Calculated properties

A two-dimensional structure of BiSbSe3 (+1% biaxial strain in its plane) was studied in r2SCAN meta-GGA, where its calculated smallest valence-to-conduction band gap at the same k-point equals 1.244 eV.

trigonal BN2Sb (P3m1) was studied in rev-vdW-DF2, where its calculated smallest valence-to-conduction band gap at the same k-point equals 0.929 eV.